First-principles data

Task: estimate the PET-MAD-S 1.6 (machine-learned potential) result for KHfPBr2 (P-6m2).
Answer: formation enthalpy -1.43 eV per atom

Q: What does DFT (PBEsol) give for thortveitite-type In<sub>2</sub>Ge<sub>2</sub>O<sub>7</sub> (C2/m)?
A: The formation enthalpy is -1.72 eV per atom.

Q: What does PET-OMat-S (machine-learned potential) give for orthorhombic HfTaN<sub>2</sub> (Pmmn)?
A: The formation enthalpy is -1.45 eV per atom.

Task: estimate the MS2 result for cubic GeS (Fm-3m).
Answer: formation enthalpy -0.18 eV per atom
Measurements on GeS (orthorhombic, Pnma) find a formation enthalpy of -69 kJ/mol.

Task: estimate the rSCAN result for MgNbOs2C4 (P4mm) (remark: doubtful: it includes the strain energy of another functional's geometry).
Answer: formation enthalpy 0.44 eV per atom

Q: What does r2SCAN meta-GGA give for TaO2 (I41/amd)?
A: The formation enthalpy is -2.80 eV per atom.

Q: What does PBE+rVV10L give for As3SbSe3Te3 (Pm) (remark: doubtful: it includes the strain energy of another functional's geometry)?
A: The formation enthalpy is -0.07 eV per atom.

Q: What does PBE+D3(BJ) give for monoclinic CaCdCl<sub>4</sub> (C2/m)?
A: The formation enthalpy is -1.87 eV per atom.

Q: What does PET-OMAD-S (machine-learned potential) give for cubic K<sub>2</sub>AgBiI<sub>6</sub> (Fm-3m)?
A: The formation enthalpy is -0.89 eV per atom.

Task: estimate the SevenNet-l3i5+D3(BJ) (machine-learned potential) result for cubic Ba<sub>7</sub>CaHf<sub>8</sub>O<sub>24</sub> (Pm-3m).
Answer: formation enthalpy -3.46 eV per atom

Q: What does DFT (PBEsol) give for cubic Hf<sub>3</sub>N<sub>4</sub>?
A: The formation enthalpy is -1.73 eV per atom.

Q: What does SCAN give for tetragonal PbBi<sub>2</sub>Te<sub>4</sub> (I-4m2) (remark: doubtful: it includes the strain energy of another functional's geometry)?
A: The formation enthalpy is -0.11 eV per atom.
In experiments on PbBi2Te4 (R-3m), the formation enthalpy is -150 kJ/mol.